Calculated properties

CdAl2SnO6 (space group R3), neutral Al-on-Sn antisite, 40-atom cell / DFT (LDA) (remark: doubtful: the moment doesn't fit the electron count, so bands are partly filled on this k-mesh) / M_tot per cell 0.725 μ_B / maximum local spin moment 0.039 μ_B
Rb₂FeSe₂O₆ (space group No. 166), silver-for-iron substitution (Ag_{Fe}), 1 of 4 replaced / r2SCAN+rVV10 / M_tot per cell 13 μ_B / maximum local spin moment 3.792 μ_B
La₂CrGa₆ (space group No. 225), neutral chromium self-interstitial (Crᵢ), 36-atom supercell / N12 (remark: not the ground state; doubtful) / M_tot per cell 4.462 μ_B
ferroelectric lithium niobate, bismuth-for-lithium substitution (Bi_{Li}), 1 of 8 replaced / mBEEF (remark: doubtful: the moment doesn't fit the electron count, so bands are partly filled on this k-mesh) / M_tot per cell 0.741 μ_B / maximum local spin moment 0.111 μ_B
SiN2 (space group Pa-3), W substituting for Si, 1 in 16 / DFT (LDA) / M_tot per cell 2 μ_B / maximum local spin moment 1.377 μ_B
Rb3Na2AuSb2 (space group R-3m), Si substituting for Sb, 1 in 8 / hybrid DFT (HSE06) / M_tot per cell 1 μ_B / maximum local spin moment 0.166 μ_B
rubidium tetrachloroaurate (space group No. 15), neutral chlorine vacancy (V_{Cl}) (2-fold site), 36-atom supercell / DFT-PBEsol / M_tot per cell 1 μ_B / maximum local spin moment 0.325 μ_B
Ba2ZrTiN4 (space group P4mm), C substituting for N (next to 1 Zr), 1 in 16 / WC (remark: doubtful) / M_tot per cell 1 μ_B
HfZrS₂Se₂ (space group No. 156), chlorine-for-sulfur substitution (Cl_{S}) (site 3 of 4), 1 of 12 replaced / r2SCAN+D3(BJ) (remark: doubtful: the moment doesn't fit the electron count, so bands are partly filled on this k-mesh) / M_tot per cell 0.619 μ_B / maximum local spin moment 0.111 μ_B
SrMoN₃ (space group No. 1), germanium-for-nitrogen substitution (Ge_{N}) (site 4 of 6), 1 of 18 replaced / DFT (r2SCAN) / M_tot per cell 1 μ_B / maximum local spin moment 0.286 μ_B
two-layer pseudowollastonite (calcium metasilicate), vanadium-for-silicon substitution (site 1 of 2), 1 of 6 replaced / r2SCAN+rVV10 / M_tot per cell 1 μ_B / maximum local spin moment 0.771 μ_B
TaP (space group I41md), Mn substituting for Ta, 25% Mn / mBEEF (remark: doubtful: the moment doesn't fit the electron count, so bands are partly filled on this k-mesh) / M_tot per cell 2.332 μ_B / maximum local spin moment 3.367 μ_B
alpha-cristobalite GeO2 (space group P41212), Cd substituting for Ge, 12.5% Cd / r2SCAN-L / M_tot per cell 2 μ_B / maximum local spin moment 0.384 μ_B
Cd₃ZnS₂Te₂ (space group No. 156), neutral cadmium vacancy (V_{Cd}) (site 3 of 3), 32-atom supercell / DFT (LDA) / M_tot per cell 0.000 μ_B / maximum local spin moment 0.000 μ_B
LuSBr (space group No. 59), neutral hydrogen in an interstitial position (Hᵢ), 24-atom supercell / r2SCAN+rVV10 / M_tot per cell 1 μ_B / maximum local spin moment 0.394 μ_B
RuAl₂ (space group No. 139), niobium-for-aluminum substitution (Nb_{Al}), 1 of 18 replaced / optPBE-vdW (remark: doubtful: the moment doesn't fit the electron count, so bands are partly filled on this k-mesh) / M_tot per cell 0.917 μ_B / maximum local spin moment 0.182 μ_B
elpasolite Cs₂NaBiF₆, neutral cesium vacancy (V_{Cs}), 30-atom supercell / DFT (r2SCAN) / M_tot per cell 1.001 μ_B / maximum local spin moment 0.093 μ_B
ReSTe (space group F-43m), Sn substituting for Re, 1 in 16 / v2-sregTM (remark: doubtful: the moment doesn't fit the electron count, so bands are partly filled on this k-mesh) / M_tot per cell 1.762 μ_B / maximum local spin moment 0.493 μ_B
NbMo₃Se₄Te₄ (space group No. 156), iron-for-molybdenum substitution (Fe_{Mo}) (next to 6 Te), 8.33% Fe doping / r2SCAN+rVV10 (remark: doubtful: the cells may differ in a second way, such as a distortion that only some of them made, so their differences needn't come from the stated change) / M_tot per cell 3.823 μ_B
3R-LaCuO₂, niobium-for-lanthanum substitution (Nb_{La}), 1 of 8 replaced / hybrid DFT (HSE06) (remark: doubtful: the moment doesn't fit the electron count, so bands are partly filled on this k-mesh) / M_tot per cell 1 μ_B / maximum local spin moment 0.607 μ_B
Al₅NP₄ (space group No. 82), neutral phosphorus vacancy (V_{P}), 30-atom supercell / DFT (r2SCAN) / M_tot per cell 1 μ_B / maximum local spin moment 0.062 μ_B
Bi₂STeCl₂ (space group No. 156), antimony-for-tellurium substitution (Sb_{Te}), 25% Sb doping / DFT (LDA) (remark: doubtful) / M_tot per cell 0.428 μ_B / maximum local spin moment 0.104 μ_B
Sr₂SiS₄ (space group No. 40), neutral lithium in an interstitial position (Liᵢ), 28-atom supercell / DFT (r2SCAN) / M_tot per cell 1 μ_B / maximum local spin moment 0.085 μ_B
TiSn₃S₈ (space group No. 156), arsenic-for-sulfur substitution (As_{S}) (site 6 of 8), 1 of 24 replaced / MS0 (remark: doubtful: the moment doesn't fit the electron count, so bands are partly filled on this k-mesh) / M_tot per cell 0.751 μ_B / maximum local spin moment 0.170 μ_B